Calculated properties

Formula & Space group & System & Functional & Remark & Result \\
\hline
hexagonal La2O3 & P-3m1 & Al on La's site next to Al on La's site, charge 0, atom: O with 5 La at 2.44 to 2.86 Å, 3.6 Å from the defect & PBEsol ΔSCF on r2SCAN geometries & such values missed their lab check & oxygen 1s core-electron binding energy minus its value at the same site in the defect-free lattice -0.22 eV; O 1s core-level binding energy shift relative to the average over O sites in the perfect crystal -0.48 eV \\
As-terminated GaAs(001) capped with Al2O3 & - & O atom (bonded to 3 Al at 1.75 to 1.85 Å; 3.1 Å from the defect's centre; 1.9 Å into the amorphous Al2O3 from the interface) at an As dangling bond (backed by two Ga and one As) (charge -1; 0.7 Å into the GaAs from the interface) in a stack & r2SCAN ΔSCF on HSE06 geometries & atoms' shifts narrowly missed their lab check; one small model of the interface & O 1s binding energy shift with respect to the same atom without the defect -0.76 eV \\
Si(001)–SiO2 interface model 3 & - & O atom (bonded to 2 Si at 1.62 to 1.64 Å with an angle of 140°; 4.1 Å from the defect's centre; 0.6 Å into the amorphous SiO2 from the interface) at a Si vacancy with added H (charge -1; 3.0 Å into the Si from the interface) in a stack & PBEsol ΔSCF on HSE06 geometries & atoms' shifts narrowly missed their lab check; one small model of the interface; atoms move off their sites & O 1s binding energy shift with respect to the same atom without the defect -0.34 eV; initial-state term of ΔE_B(O 1s) relative to the same atom in the defect-free model -0.32 eV; O 1s chemical shift due to final-state effects, relative to the same atom in the defect-free system -0.02 eV \\
amorphous indium zinc oxide with an atomic In:Zn ratio of 1:3 & - & O atom (of a hydroxyl; neighbours Zn at 1.94 Å (which has 4 O), Zn at 2.14 Å (5 O), In at 2.45 Å (4 O); H at 0.977 Å; 0.98 Å from the defect) at interstitial H (charge -1; as a hydroxyl; nearest metals Zn at 2.4 Å, Zn at 2.9 Å, In at 2.9 Å, Zn at 2.9 Å and In at 3.0 Å) & r2SCAN ΔSCF & a learned potential made the glass; it may ionize in a larger cell; metals trap two of the electrons, and in HSE06 such forms are almost never as stable as charge +1; includes a lasting rearrangement of the glass; without the cell's charged background, about 0.2 eV higher per unit of positive charge & E_B(O 1s) − ⟨E_B(O 1s, defect-free film)⟩ 1.23 eV \\
pristine tungsten (110) substrate & - & O atom (bonded to C, and to W of the surface) of intact adsorbed benzaldehyde, surface coverage 0.88 nm⁻² & r2SCAN ΔSCF on r2SCAN+rVV10 geometries & not checked against measurements & core-level O 1s binding-energy shift (relative to O bonded to C in gaseous benzaldehyde, after adding the adsorbate-free surface's work function) -1.45 eV; initial-state part of the O 1s shift (relative to O bonded to C in gaseous benzaldehyde, after adding the adsorbate-free surface's work function) 1.61 eV; final-state (screening) part of the O 1s shift (relative to O bonded to C in gaseous benzaldehyde, after adding the adsorbate-free surface's work function) -3.06 eV \\
amorphous In-Ga oxide (In:Ga = 1:1) & - & O atom (neighbours Ga at 1.84 Å (which has 4 O), In at 2.09 Å (4 O), In at 2.15 Å (6 O); 3.58 Å from the defect) at an O vacancy holding one H (charge -1; as H on metal; the missing O was bonded to 4 In; nearest metals In at 2.0 Å, In at 2.1 Å, In at 2.3 Å, In at 2.4 Å and In at 3.8 Å) & HSE06 ΔSCF on r2SCAN geometries & not checked against measurements; a learned potential made the glass; it may ionize in a larger cell; metals trap two of the electrons, and in HSE06 such forms are almost never as stable as charge +1; without the cell's charged background, about 0.2 eV higher per unit of positive charge & E_B(O 1s) − ⟨E_B(O 1s, defect-free film)⟩ 0.05 eV \\
Al2O3 (amorphous) on Ga2O3(-201) (β phase) & - & O atom (bonded to 2 Al at 1.82 to 1.90 Å and 2 Ga at 2.17 to 2.20 Å; 5.0 Å from the defect's centre; 1.2 Å into the amorphous Al2O3 from the interface) at interstitial H (charge +1; 0.5 Å into the amorphous Al2O3 from the interface) in a stack & r2SCAN ΔSCF on HSE06 geometries & atoms' shifts narrowly missed their lab check; one small model of the interface; the glass has partly ordered & O 1s binding energy shift with respect to the same atom without the defect 0.24 eV \\
orthorhombic Hf0.5Zr0.5O2(100) film on an amorphous SiO2 substrate & - & O atom (bonded to 1 Si at 1.61 Å, 1 Hf at 2.17 Å and 1 Zr at 2.35 Å; 4.1 Å from the defect's centre; 0.1 Å into the amorphous SiO2 from the interface) at an O vacancy (charge +2; 3.0 Å into the orthorhombic Hf0.5Zr0.5O2 from the interface) in a stack & r2SCAN ΔSCF on HSE06 geometries & atoms' shifts narrowly missed their lab check; one small model of the interface; the alloy is an ordered stand-in & O 1s binding energy shift with respect to the same atom without the defect 1.29 eV \\
hydroxylated (001) surface of monoclinic HfO2 with 7.6 bridging OH groups per nm² & - & O atom (bonded to C, and to Hf of the surface) of intact adsorbed acetic acid, surface coverage 0.95 nm⁻² & HSE06 ΔSCF on r2SCAN+rVV10 geometries & not checked against measurements; at best metastable, as a reacted form is lower & O 1s binding energy shift relative to O bonded to C in gas-phase AcOH -0.32 eV \\
bare Cu(111) & - & O atom (bonded to H and Si, and to Cu of the surface) of intact adsorbed SiMe3(OH), coverage 1.14 per nm² & PBEsol ΔSCF on r2SCAN+rVV10 geometries & not checked against measurements & core-level O 1s binding-energy shift (relative to O bonded to H and Si in gaseous SiMe3(OH), after adding the adsorbate-free surface's work function) -0.90 eV \\
GaN/SiO2 heterostructure formed on the polar surfaces of GaN & - & O atom (bonded to 2 Si at 1.59 to 1.60 Å with an angle of 154°; 4.3 Å from the defect's centre; 1.4 Å into the amorphous SiO2 from the interface at the N face (000-1) of GaN) at an O vacancy (charge 0; 1.3 Å into the amorphous SiO2 from the interface at the N face (000-1) of GaN) in a stack & r2SCAN ΔSCF on HSE06 geometries & atoms' shifts narrowly missed their lab check; one small model of the interface & O 1s binding energy shift with respect to the same atom without the defect 0.03 eV \\
hydroxylated α-Al2O3(1-102), with 4.1 terminal OH and 4.1 bridging OH per nm² & - & O atom (bonded to C, and to Al of the surface; accepting an H bond from O) of intact adsorbed acetic acid, coverage 0.82 per nm² & HSE06 ΔSCF on r2SCAN+rVV10 geometries & not checked against measurements; a bond of the surface opens & O 1s binding energy shift relative to O bonded to C in gas-phase AcOH -1.79 eV \\
zinc-blende GaP & F-43m & O on P's site next to interstitial H, charge 0, atom: O with 3 Ga at 1.98 to 1.99 Å, part of the defect & r2SCAN ΔSCF & such values missed their lab check; one k-point can split like atoms by about 0.3 eV & ΔE_B(O 1s) relative to O_P (q = +1) -0.64 eV; initial-state O 1s binding-energy shift with respect to the O_P defect with charge +1 -0.79 eV; O 1s XPS shift due to final-state effects (referenced to oxygen substituting for phosphorus in the +1 charge state) 0.15 eV \\
MgO (magnesium oxide) & - & Pt_Mg center, charge -2, atom: O with 4 Mg at 1.90 to 2.13 Å and 1 Pt at 2.03 Å, 2.0 Å from the defect & r2SCAN ΔSCF & such values missed their lab check & ΔBE(O 1s) vs. defect-free bulk -1.37 eV; initial-state term of ΔE_B(O 1s) (defective minus perfect crystal) -1.03 eV; final-state contribution to the O 1s core-level shift relative to the perfect crystal -0.34 eV \\
amorphous HfO2 between Ti3AlC(001) electrodes & - & O atom (bonded to 4 Hf at 2.09 to 2.49 Å; 3.9 Å from the defect's centre; 4.2 Å into the amorphous HfO2 from the electrode's outer plane) at interstitial O (1.2 Å outside the electrode's outer plane) in a stack & PBEsol ΔSCF on r2SCAN geometries & atoms' shifts narrowly missed their lab check; one small model of the interface; includes a wider rearrangement of the stack; the stack's own moments are left out & O 1s binding energy shift with respect to the same atom without the defect 0.45 eV; initial-state term of ΔE_B(O 1s) relative to the same atom in the defect-free model 0.46 eV; O 1s chemical shift due to final-state effects, relative to the same atom in the defect-free system -0.01 eV \\
amorphous multicomponent oxide with In, Ga and Zn cations in a mole ratio of 2:1:3 & - & O atom (neighbours Ga at 1.84 Å (which has 5 O), Zn at 1.88 Å (4 O), Zn at 1.94 Å (4 O); 2.76 Å from the defect) at an O vacancy holding one H (charge +1; as H on metal; the missing O was bonded to 1 In, 1 Ga and 1 Zn; nearest metals Zn at 1.9 Å, In at 2.2 Å, In at 3.0 Å, Zn at 3.1 Å and Zn at 3.1 Å) & HSE06 ΔSCF on r2SCAN geometries & not checked against measurements; a learned potential made the glass; includes a lasting rearrangement of the glass; without the cell's charged background, about 0.2 eV higher per unit of positive charge & E_B(O 1s) − ⟨E_B(O 1s, defect-free film)⟩ -0.80 eV \\
Ir(111), with a quarter layer of O in fcc hollows (2×2) & - & O atom (in C3CoNO4; bonded to N) of reacted Co(CO)3(NO) (split into C2CoNO3 (on Ir) and CO (on Ir and O)), coverage 0.98 per nm² & RPBE ΔSCF on r2SCAN+rVV10 geometries & not checked against measurements; other products may be lower & BE(O 1s) + Φ(adsorbate-free surface) − BE(O 1s, O bonded to N in Co(CO)3(NO) gas) -3.61 eV \\
C-type scandium oxide & - & Zr_Sc–Zr_Sc complex, charge 0, on the Sc site with 6 O at 2.08 to 2.16 Å, atom: O with 2 Sc at 2.05 to 2.16 Å and 2 Zr at 2.09 to 2.11 Å, 2.1 Å from the defect & r2SCAN ΔSCF & such values missed their lab check & ΔBE(O 1s) vs. defect-free bulk 0.42 eV; initial-state term of ΔE_B(O 1s) (defective minus perfect crystal) 0.47 eV; final-state contribution to the O 1s core-level shift relative to the perfect crystal -0.05 eV \\
amorphous indium gallium oxide with an atomic In:Ga ratio of 1:5 & - & O atom (of a hydroxyl; neighbours Ga at 1.88 Å (which has 4 O), Ga at 1.89 Å (5 O); H at 1.043 Å; 1.04 Å from the defect) at interstitial H (charge +1; as a hydroxyl; nearest metals Ga at 2.3 Å, Ga at 2.6 Å, Ga at 2.8 Å, Ga at 2.8 Å and Ga at 2.8 Å) & LAK ΔSCF on r2SCAN geometries & a learned potential made the glass; without the cell's charged background, about 0.2 eV higher per unit of positive charge & E_B(O 1s) − ⟨E_B(O 1s, defect-free film)⟩ 1.56 eV \\
amorphous In-Ga-Zn oxide (In:Ga:Zn = 5:1:3) & - & O atom (neighbours Ga at 1.89 Å (which has 5 O), In at 2.11 Å (4 O), In at 2.42 Å (6 O), In at 2.61 Å (6 O); 2.82 Å from the defect) at an O vacancy with one H 2.5 Å away (charge -1; as H on metal; the missing O was bonded to 2 In, 1 Ga and 1 Zn; the metals nearest to the vacant site are In at 1.8 Å, In at 1.9 Å, In at 2.7 Å, In at 3.3 Å and Ga at 3.6 Å) & r2SCAN ΔSCF & not checked against measurements; a learned potential made the glass; it may ionize in a larger cell; metals trap two of the electrons, and in HSE06 such forms are almost never as stable as charge +1; without the cell's charged background, about 0.2 eV higher per unit of positive charge & E_B(O 1s) − ⟨E_B(O 1s, defect-free film)⟩ -1.11 eV \\
bare (111) surface of cubic bixbyite Y2O3 & - & O atom (in CH3O; bonded to C, and to 2 Y of the surface) of reacted MeOH (split into CH3O (on Y) and H (on O)), surface coverage 0.52 nm⁻² & PBEsol ΔSCF on r2SCAN+rVV10 geometries & not checked against measurements; other products may be lower & O 1s core-level shift (CLS) with respect to O bonded to H and C in gas-phase MeOH -3.45 eV \\
amorphous indium zinc oxide with an atomic In:Zn ratio of 1:2 & - & O atom (neighbours Zn at 1.84 Å (which has 3 O), Zn at 1.89 Å (4 O), In at 2.02 Å (5 O); 3.56 Å from the defect) at an O vacancy (charge 0; the missing O was bonded to 1 In and 3 Zn; nearest metals Zn at 1.7 Å, In at 2.4 Å, Zn at 2.4 Å, Zn at 2.7 Å and Zn at 3.0 Å) & LAK ΔSCF on r2SCAN geometries & not checked against measurements; a learned potential made the glass & E_B(O 1s) − ⟨E_B(O 1s, defect-free film)⟩ 0.04 eV \\
amorphous InGaZn4O7 with an amorphous HfO2 overlayer & - & O atom (bonded to 1 Ga at 1.85 Å, 1 Zn at 2.02 Å and 2 In at 2.25 to 2.27 Å; 2.3 Å from the defect's centre; 3.2 Å into the amorphous InGaZn4O7 from the interface) at a Zn vacancy with added H (charge -1; 1.4 Å into the amorphous InGaZn4O7 from the interface) in a stack & r2SCAN ΔSCF on HSE06 geometries & atoms' shifts narrowly missed their lab check; one small model of the interface; includes a wider rearrangement of the stack; the passivant doesn't stay bonded at the defect & O 1s binding energy shift relative to the average inside the defect-free amorphous InGaZn4O7 0.10 eV \\
amorphous In-Zn oxide (In:Zn = 2:1) & - & O atom (neighbours Zn at 2.01 Å (which has 3 O), Zn at 2.02 Å (4 O), In at 2.24 Å (5 O), In at 2.28 Å (6 O); 2.65 Å from the defect) at an O vacancy with one H 2.7 Å away (charge -1; as H on metal; the missing O was bonded to 3 In and 1 Zn; the metals nearest to the vacant site are In at 1.5 Å, In at 2.1 Å, Zn at 2.2 Å, In at 2.4 Å and In at 3.7 Å) & r2SCAN ΔSCF & not checked against measurements; a learned potential made the glass; it may ionize in a larger cell; metals trap two of the electrons, and in HSE06 such forms are almost never as stable as charge +1; without the cell's charged background, about 0.2 eV higher per unit of positive charge & E_B(O 1s) − ⟨E_B(O 1s, defect-free film)⟩ -0.17 eV \\
amorphous In-Zn oxide (In:Zn = 1:5) & - & O atom (neighbours Zn at 1.95 Å (which has 4 O), Zn at 1.96 Å (4 O), Zn at 1.96 Å (4 O), Zn at 2.01 Å (4 O)), defect-free, quenched sample 4 & HSE06 ΔSCF on r2SCAN geometries & not checked against measurements; a learned potential made the glass & E_B(O 1s) − ⟨E_B(O 1s, defect-free film)⟩ 0.20 eV \\
amorphous InGaZnO4 surface at a coverage of 6.9 OH per nm² & - & O atom (in C2H7OSn; bonded to H and Sn; accepting an H bond from O, donating an H bond to O) of the adsorbed product of the step O-SnMe3* + H2O → O-SnMe2(OH)* + CH4 (earlier: SnMe4 binds at O-H and loses Me as CH4), surface coverage 0.86 nm⁻² & r2SCAN ΔSCF on r2SCAN+rVV10 geometries & not checked against measurements; one small patch, and a learned potential made the glass; the surface is metastable, as it has a lower form; the product may have lower forms & O 1s binding energy shift relative to O bonded to 2 H in gas-phase H2O -3.79 eV; initial-state contribution to the oxygen 1s chemical shift from oxygen with 2 bonded hydrogen neighbours in H2O vapour -0.48 eV; screening contribution to the O 1s binding energy shift with respect to O bound to 2 H atoms in gaseous H2O -3.31 eV \\
bare (001) surface of C54-TiSi2 & - & O atom (bonded to S, and to Ti of the surface) of intact adsorbed SO2, surface coverage 0.64 nm⁻² & RPBE ΔSCF on r2SCAN+rVV10 geometries & not checked against measurements; the thin slab distorts; the surface is metastable, as it has a lower form; at best metastable, as a reacted form is lower & BE(O 1s) + Φ(adsorbate-free surface) − BE(O 1s, O bonded to S in SO2 gas) -4.60 eV \\
amorphous indium gallium oxide with an atomic In:Ga ratio of 2:1 & - & O atom (neighbours Ga at 1.81 Å (which has 4 O), In at 2.05 Å (6 O), In at 2.08 Å (6 O); 3.52 Å from the defect) at an O vacancy (charge +2; the missing O was bonded to 2 In and 1 Ga; nearest metals Ga at 1.9 Å, In at 2.5 Å, In at 2.8 Å, In at 3.2 Å and In at 3.6 Å) & HSE06 ΔSCF on r2SCAN geometries & not checked against measurements; a learned potential made the glass; includes a lasting rearrangement of the glass; without the cell's charged background, about 0.2 eV higher per unit of positive charge & E_B(O 1s) − ⟨E_B(O 1s, defect-free film)⟩ -0.32 eV \\
TaN(100) (cubic, clean, distorted) & - & O atom (bonded to O, and to Ta of the surface; one of 2 alike) of intact adsorbed O3, surface coverage 0.65 nm⁻² & PBEsol ΔSCF on r2SCAN+rVV10 geometries & not checked against measurements; the thin slab distorts; the surface is metastable, as it has a lower form; the slab is probably too thin, so it may be 0.4 eV off; at best metastable, as a reacted form is lower & O 1s XPS BE shift (ref. O bonded to O in O3 gas, adsorbate-free surface WF added) -6.94 eV \\
4H-SiC(0001)/Al2O3 interface structure & - & O atom (bonded to 2 Al at 1.71 to 1.77 Å with an angle of 111°; 4.7 Å from the defect's centre; 3.1 Å into the amorphous Al2O3 from the interface at the Si face (0001) of 4H-SiC) at interstitial H (charge -1; 2.9 Å into the amorphous Al2O3 from the interface at the Si face (0001) of 4H-SiC) in a stack & r2SCAN ΔSCF on HSE06 geometries & atoms' shifts narrowly missed their lab check; one small model of the interface; includes a wider rearrangement of the stack & O 1s binding energy shift relative to the average inside the defect-free amorphous Al2O3 -2.08 eV \\
amorphous multicomponent oxide with In, Ga and Zn cations in a mole ratio of 1:1:2 & - & O atom (neighbours Ga at 1.84 Å (which has 4 O), Zn at 1.95 Å (4 O), In at 2.04 Å (5 O); 2.58 Å from the defect) at interstitial H (charge -1; as H on metal; nearest metals Zn at 1.7 Å, Ga at 1.7 Å, Zn at 2.6 Å, Ga at 3.2 Å and In at 3.3 Å) & LAK ΔSCF on r2SCAN geometries & not checked against measurements; a learned potential made the glass; usually not the lowest form at this charge; includes a lasting rearrangement of the glass; without the cell's charged background, about 0.2 eV higher per unit of positive charge & E_B(O 1s) − ⟨E_B(O 1s, defect-free film)⟩ -0.85 eV \\
amorphous In3GaZn2O8 with an amorphous Al2O3 overlayer & - & O atom (bonded to 3 Al at 1.76 to 1.79 Å; 1.4 Å into the amorphous Al2O3 from the interface) in a stack & HSE06 ΔSCF & atoms' shifts narrowly missed their lab check; one small model of the interface & O 1s core-electron binding energy shift (ΔCEBE), with the a-Al2O3 interior average set to zero 0.69 eV \\